Calculations on Ru₂CoNiAl₄(100) in I4/mmm, #139 (8.3 Å film) with SevenNet-l3i5 (machine-learned potential) yield a surface energy γ of 1.91 J/m2.
Calculations on Ba₂CaCu₂ZnO₆(101) in P4/mmm, #123 (7.3 Å film) with SevenNet-l3i5 (machine-learned potential) yield a surface energy γ of 0.53 J/m2.
Calculations on Al₂BP₂As(100) in I-4m2, #119 (7.3 Å film) with HSE06 (remark: doubtful: it includes the strain energy of another functional's geometry) yield a surface energy γ of 0.82 J/m2.
With HSE06, we obtain for Ba₂Cu₃BiO₆(101) in P4/mmm, #123 (7.3 Å film) (remark: doubtful: it includes the strain energy of another functional's geometry) a surface energy γ of 0.64 J/m2.
With r2SCAN, we obtain for Na₂LiCoH₆(11-20) in P-3m1, #164 (10.0 Å film) a surface energy γ of 0.45 J/m2.
Calculations on NaPrTiO₄(100) in P4/nmm, #129 (9.3 Å film) with PET-OMat-S (machine-learned potential) yield a surface energy γ of 0.83 J/m2.
With EAM (force field), we obtain for Zr₂AgAl(100) in I4/mmm, #139 (8.6 Å film) a surface energy γ of 1.35 J/m2.
With r2SCAN, we obtain for In₄AlP₃Sb₂(100) in I-4m2, #119 (8.6 Å film) a surface energy γ of 0.60 J/m2.
Calculations on the (10-11) surface of HfCo6Si6 in P6/mmm (3.7 Å film) with PBEsol yield a surface energy γ of 2.29 J/m2.
Calculations on Hf₂AsP(10-10) in R-3m, #166 (5.3 Å film) with HSE06 (remark: doubtful: it includes the strain energy of another functional's geometry) yield a surface energy γ of 1.93 J/m2.
With HSE06, we obtain for Y₄Ru₃Ni(100) in I4/mmm, #139 (11.9 Å film) (remark: doubtful: it includes the strain energy of another functional's geometry) a surface energy γ of 1.61 J/m2.
Calculations on the (001) surface of RhGa4 in P-421c (6.5 Å film) with PBEsol yield a surface energy γ of 1.21 J/m2.
Calculations on Pd₅Ni(110) in P4/mmm, #123 (7.7 Å film) with PBEsol yield a surface energy γ of 1.97 J/m2.
With LDA, we obtain for RbMgAgTe₂(100) in I-4m2, #119 (9.0 Å film) (remark: doubtful: it includes the strain energy of another functional's geometry) a surface energy γ of 0.41 J/m2.
With r2SCAN, we obtain for Ru₄NiSi₅(100) in C2/m, #12 (17.6 Å film) a surface energy γ of 1.50 J/m2.
Calculations on CaMnF₆(010) in C2/m, #12 (14.3 Å film) with TM (remark: doubtful: it includes the strain energy of another functional's geometry) yield a surface energy γ of 0.63 J/m2.
With PBEsol, we obtain for Zr₄NiCu(101) in P4/mcc, #124 (4.0 Å film) a surface energy γ of 1.90 J/m2.
With rev-vdW-DF2, we obtain for ScTaGa(100) in P4/nmm, #129 (9.7 Å film) (remark: doubtful: it includes the strain energy of another functional's geometry) a surface energy γ of 2.09 J/m2.
With LDA, we obtain for the (010) surface of Ba2SrIn2As4 in C2/m (8.7 Å film) (remark: doubtful: it includes the strain energy of another functional's geometry) a surface energy γ of 0.84 J/m2.
With PBEsol, we obtain for the (10-10) surface of Fe3Sn in P63/mmc (13.9 Å film) a surface energy γ of 1.36 J/m2.
Calculations on IrAl₃(010) in Cmcm, #63 (9.5 Å film) with LDA (remark: doubtful: it includes the strain energy of another functional's geometry) yield a surface energy γ of 1.77 J/m2.
Calculations on the (001) surface of La4Ir2Rh in C2/m (12.6 Å film) with PBEsol yield a surface energy γ of 0.71 J/m2.
Calculations on TaRuAu(110) in I4mm, #107 (9.3 Å film) with HSE06 (remark: doubtful: it includes the strain energy of another functional's geometry) yield a surface energy γ of 2.24 J/m2.
Calculations on the (11-20) surface of V4AlC2P in P-6m2 (4.4 Å film) with LDA (remark: doubtful: it includes the strain energy of another functional's geometry) yield a surface energy γ of 3.07 J/m2.